DFT results

compound & space group & method & formation energy [eV/atom] \\
\hline
Pb4ZnBeSi4O14 & P-4 & DFT-r2SCAN & -2.35 \\
Ag24PaO4(PO4)7 & I23 & r2SCANh & -1.29 \\
LiSr₃GaAs₂S₂ & P2/m, no. 10 & DFT-r2SCAN & -1.62 \\
MgZn₂Be₂Te₅ & C2, no. 5 & r2SCAN+rVV10 & -0.58 \\
Rb₂InIrTe₂S₂ & R3̄m, no. 166 & r2SCAN+rVV10 & -0.85 \\
K₃Ir₉In₃Sn₈ & R3̄m, no. 166 & r2SCAN+rVV10 & -0.20 \\
BaPdS & I4/mmm, no. 139 & DFT-r2SCAN & -1.34 \\
In₂SeS₂ & Cm, no. 8 & r2SCAN+rVV10 & -0.71 \\
Zr6GeSi & P-4 & DFT-r2SCAN & -0.58 \\
CsBa₁₁La₄Au₂₄Zn₈ & P6/mmm, no. 191 & DFT-r2SCAN & -0.71 \\
Li17EuTa18O35N & Cm & DFT-r2SCAN & -2.52 \\
LuAu₃Sc₂O₆ & P6₃/mcm, no. 193 & DFT-r2SCAN & -2.42 \\
ordered Sb₂Se₂.₂₅S₀.₇₅ & P1̄, no. 2 & HSE06+D3 & -0.28 \\
potassium auride & P2₁3, no. 198 & DFT-r2SCAN & -0.25 \\
ordered Mg₀.₉₃₇₅Zn₀.₀₆₂₅O & F4̄3m, no. 216 & r2SCAN0 & -2.21 \\
BaHf₂S₄ & P2₁/m, no. 11 & DFT-r2SCAN & -1.96 \\